[optB88-vdW//r2SCAN+rVV10] model SiOCH: methylated a-SiO2, 2.8 Si-CH3 nm⁻², 1.4 OH nm⁻², reaction O-[C3H9Si]* + NiCp2 → O-Ni(C5H5)* + [C3H9Si]C5H5 (NiCp2 = bis(cyclopentadienyl)nickel) at a full inhibitor layer of (dimethylamino)trimethylsilane (bound by SiMe3(NMe2) + H* → SiC3H9* + C2H7N; 0.7 per nm²), A = 1.45 nm² per cell (remark: not checked against measurements; one patch of a glass that a learned potential made; the slab may have a lower form): reaction energy to the adsorbed products, relative to the separated reactants = 0.65 eV
[rev-vdW-DF2//r2SCAN+rVV10] clean ruthenium (0001) surface, reaction MoO2Cl2 → MoOCl2* + O* at a full inhibitor layer of butanal (bound by butanal → C4H7O* + ½ H2; 3.8 per nm²), A = 1.57 nm² per cell (remark: not checked against measurements; the inhibitors move aside, over an unknown barrier): reaction energy to the adsorbed products, relative to the separated reactants = -1.17 eV
[r2SCAN+rVV10] clean cobalt (0001) surface, reaction [C4H9O3P]H* + Hf(NMe2)4 → [C4H9O3P]Hf(NMe2)3* + HNMe2 (Hf(NMe2)4 = tetrakis(dimethylamido)hafnium) at a full inhibitor layer of butylphosphonic acid (bound by BuPO3H2 → PC4H10O3* + ½ H2; 5.4 per nm²), less one molecule per cell,, A = 1.47 nm² per cell (remark: not checked against measurements): reaction energy to the adsorbed products, relative to the separated reactants = 0.59 eV, reaction energy from the separated reactants to the separated products = 0.50 eV
[rev-vdW-DF2//r2SCAN+rVV10] clean copper (111) surface, reaction HfCp2Me2 → Hf(C5H5)2Me* + Me* (HfCp2Me2 = bis(cyclopentadienyl)dimethylhafnium) at a full inhibitor layer of acetic acid (bound by AcOH → C2H3O2* + ½ H2; 6.7 per nm²), less one molecule per cell,, A = 1.48 nm² per cell (remark: not checked against measurements; the inhibitors move aside, over an unknown barrier): reaction energy to the adsorbed products, relative to the separated reactants = 0.82 eV
[rev-vdW-DF2//r2SCAN+rVV10] AlN(0001), with NH2 on three in four of the top Al atoms and NH3 on the rest, carrying the product of N-H* + Ru(dmpd)2 → N-Ru(dmpd)* + Hdmpd, reaction Ru(dmpd)* + H2 → RuH* + Hdmpd, A = 1.00 nm² per cell (remark: not checked against measurements; the polar slab has an unscreened field; the precursor's own reaction is doubtful; the reference surface relaxed to a lower form): reaction energy to the adsorbed products, relative to the separated reactants = 0.50 eV
[r2SCAN+rVV10] Si(100)-2×1 fully covered by H–Si–Si–OH dimers with the same orientation along the row, reaction Si-H* + Hf(NEtMe)4 → Si-Hf(NEtMe)3* + HNEtMe (Hf(NEtMe)4 = tetrakis(ethylmethylamido)hafnium), A = 1.18 nm² per cell (remark: not checked against measurements): reaction energy to the adsorbed products, relative to the separated reactants = -0.56 eV, reaction energy from the separated reactants to the separated products = -0.21 eV, byproduct desorption energy, E_des = 0.35 eV
[RPBE//r2SCAN+rVV10] native-oxide model for ruthenium consisting of a disordered RuO2 layer on Ru(0001) with 3.8 OH per square nanometre, reaction HfCp(OMe)3 → Hf(OMe)3* + C5H5* (HfCp(OMe)3 = (cyclopentadienyl)trimethoxohafnium), A = 1.57 nm² per cell (remark: not checked against measurements; its electronic state is in doubt; one patch of a glass that a learned potential made): ΔE_rxn (separated reactants → adsorbed products, surface annealed) = 0.38 eV
[optB88-vdW//r2SCAN+rVV10] pristine amorphous HfO2, reaction Ru(EtCp)2 → Ru(EtCp)* + EtCp* (Ru(EtCp)2 = bis(ethylcyclopentadienyl)ruthenium), A = 1.19 nm² per cell (remark: not checked against measurements; one patch of a glass that a learned potential made): ΔE_rxn (separated reactants → adsorbed products, surface annealed) = -0.84 eV
[optB88-vdW//r2SCAN+rVV10] clean molybdenum (110) surface, reaction MoF6 → MoF5* + F* at a full inhibitor layer of 3-hexyne (bound by hexyne → C6H9* + ½ H2; 3.3 per nm²), A = 1.54 nm² per cell (remark: not checked against measurements): reaction energy to the adsorbed products, relative to the separated reactants = -1.80 eV
[optB88-vdW//r2SCAN+rVV10] W(110), with half a layer of O in threefold hollows (2×1), reaction Ru(EtCp)2 → C14H17Ru* + H* (by C-H scission, with the H going to the surface's O; Ru(EtCp)2 = bis(ethylcyclopentadienyl)ruthenium), 1.13 nm² cell (remark: not checked against measurements): reaction energy to the adsorbed products, relative to the separated reactants = -0.78 eV
[rev-vdW-DF2//r2SCAN+rVV10] clean (100)-oriented TiN surface, reaction Y(MeCp)3 → Y(MeCp)2* + MeCp* (Y(MeCp)3 = tris(methylcyclopentadienyl)yttrium), A = 1.16 nm² per cell (remark: not checked against measurements; the path was followed in a higher electronic state): reaction energy to the adsorbed products, relative to the separated reactants = -1.04 eV
[HSE06-D3(BJ)//r2SCAN+rVV10] amorphous MoO3 with 4.1 OH per nm² (a model of molybdenum's native oxide), carrying the product of O-H* + Ru(tmm)(CO)3 → O-Ru(CO)3(tmm·H)*, reaction Ru(CO)3(tmm·H)* + H2 → Ru(CO)2(tmm·H)(H2)* + CO, A = 1.46 nm² per cell (remark: not checked against measurements; one patch of a glass that a learned potential made): reaction energy to the adsorbed products, relative to the separated reactants = 0.64 eV, reaction energy from the separated reactants to the separated products = 0.92 eV, byproduct desorption energy, E_des = 0.28 eV
[r2SCAN+rVV10] 4H-SiC(0001) with 1 ML of H (one atop each surface Si), reaction Si-H* + Mo(PhEt)2 → Si-Mo(PhEt)(PhEt·H)* (Mo(PhEt)2 = bis(ethylbenzene)molybdenum), A = 0.98 nm² per cell (remark: not checked against measurements; a structure isn't fully relaxed; on the hexagonally stacked one of this polytype's two terraces; other bonds change too): reaction energy to the adsorbed products, relative to the separated reactants = 2.39 eV
[optB88-vdW//r2SCAN+rVV10] bare W2N(001) (tetragonal, β-Mo2N-type), reaction MoCl5 → MoCl4* + Cl*, A = 1.46 nm² per cell (remark: not checked against measurements; its electronic state is in doubt; the slab has a lower form): ΔE_rxn (separated reactants → adsorbed products, surface annealed) = -6.96 eV
[r2SCAN+rVV10] hydroxylated hexagonal La2O3(0001), with 10.0 OH per nm², reaction [C6H6N]* + Ru(EtCp)2 → EtCp* + [C6H6N]Ru(EtCp) (Ru(EtCp)2 = bis(ethylcyclopentadienyl)ruthenium) at a full inhibitor layer of aniline (bound by aniline + OH* → C6H6N* + H2O; 3.3 per nm²), less one molecule per cell,, 1.20 nm² cell (remark: not checked against measurements; the slab has a lower form; the surface has many forms, and lower ones may exist): reaction energy from the separated reactants to the separated products = 2.84 eV
[r2SCAN+rVV10] w-CoO(0001) with a bridging OH density of 5.7 × 10¹⁴ cm⁻² (Co native oxide model), reaction HfCl4 → HfCl3* + Cl* at a full inhibitor layer of butylphosphonic acid (bound by BuPO3H2 → PC4H10O3* + H*; 2.8 per nm²), less one molecule per cell,, A = 1.40 nm² per cell (remark: not checked against measurements; in the adsorbed product the ligand only bridges to the surface): reaction energy to the adsorbed products, relative to the separated reactants = -2.66 eV
[rev-vdW-DF2//r2SCAN+rVV10] amorphous Al2O3 with 7.2 OH per nm², reaction O-H* + Ru(dmpd)2 → O-Ru(dmpd)* + Hdmpd (Ru(dmpd)2 = bis(2,4-dimethylpentadienyl)ruthenium), 2.22 nm² cell (remark: not checked against measurements; one patch of a glass that a learned potential made; the slab has a lower form): reaction energy to the adsorbed products, relative to the separated reactants = -0.26 eV, reaction energy from the separated reactants to the separated products = 0.49 eV, byproduct desorption energy, E_des = 0.75 eV
[rev-vdW-DF2//r2SCAN+rVV10] GaN(0001) with 75% of the surface Ga atoms bearing OH and 25% bearing H2O, reaction O-H* + MoF6 → O-MoF5* + HF, A = 1.05 nm² per cell (remark: not checked against measurements; the polar slab has an unscreened field; the slab has a lower form): reaction energy to the adsorbed products, relative to the separated reactants = -1.06 eV, reaction energy from the separated reactants to the separated products = -0.22 eV, overall reaction energy, separated reactants to separated products (annealed surface) = -0.68 eV, byproduct desorption energy, E_des = 0.84 eV
[ωB97M-V//r2SCAN+rVV10] non-crystalline Si3N4 with 4.3 surface NH2 and 4.3 surface NH per square nanometer, reaction N-H* + Mn(iPr-amd)2 → N-Mn(iPr-amd)* + HiPr-amd (Mn(iPr-amd)2 = bis(N,N'-diisopropylacetamidinato)manganese), A = 2.33 nm² per cell (remark: not checked against measurements; its edge-sharing tetrahedra may be unusually reactive; one patch of a glass that a learned potential made; the slab has a lower form): reaction energy to the adsorbed products, relative to the separated reactants = -1.52 eV, reaction energy from the separated reactants to the separated products = -0.13 eV, overall reaction energy, separated reactants to separated products (annealed surface) = -0.26 eV, byproduct desorption energy, E_des = 1.39 eV
[HSE06-D3(BJ)//r2SCAN+rVV10 with a ωB97M-V cluster correction] Si0.5Ge0.5(100)-(2×1), with one H on each dimer atom, reaction Ge-H* + MoOCl4 → Ge-Cl* + MoHOCl3, 1.22 nm² cell (remark: not checked against measurements; one random arrangement of the alloy): reaction energy to the adsorbed products, relative to the separated reactants = -0.94 eV, reaction energy from the separated reactants to the separated products = -0.38 eV, byproduct desorption energy, E_des = 0.56 eV
[r2SCAN+rVV10] distorted bare cubic TaN(100) surface, reaction SiMe3(NMe2) → SiMe3* + NMe2* (SiMe3(NMe2) = (dimethylamino)trimethylsilane), A = 1.54 nm² per cell (remark: not checked against measurements; a structure isn't fully relaxed; the ideal slab's distortion is peculiar to this cell): reaction energy to the adsorbed products, relative to the separated reactants = -1.56 eV
[rev-vdW-DF2//r2SCAN+rVV10] clean platinum (111) surface, reaction C4H7O* + H2O → butanal + OH* at a full inhibitor layer of butanal (bound by butanal → C4H7O* + ½ H2; 5.4 per nm²), A = 1.67 nm² per cell (remark: r2SCAN+rVV10 missed its lab check on layers' densities and losses; other bonds change too): reaction energy from the separated reactants to the separated products = 1.75 eV, byproduct desorption energy, E_des = 0.77 eV